First-principles data

| Compound | Case | Method | Remark | Bader charge on Hf in the ground state [e] | q_Bader(Hf) with the core hole (hole charge included) [e] |
|---|---|---|---|---|---|
| HfO2(-111) (monoclinic, hydroxylated, 2.3 terminal OH nm⁻² + 2.3 bridging OH nm⁻²) | surface Hf atom (bonded to 5 O, and to S of the adsorbate; 1.6 Å below the adsorbate-free surface's top heavy atom) beside adsorbed atomic S, coverage 0.76 per nm² | r2SCAN on r2SCAN+rVV10 geometries | a bond of the surface opens | 2.60 | 2.71 |